## amorphous InGaZnO4 of low density (5.24 g/cm³), Ga atom (bonded to 4 O at 1.81 to 1.92 Å), defect-free, quenched sample 3
LAK on r2SCAN geometries results
remark: such values missed their lab check; a learned potential made the glass
C_Q(⁷¹Ga): 25.8 MHz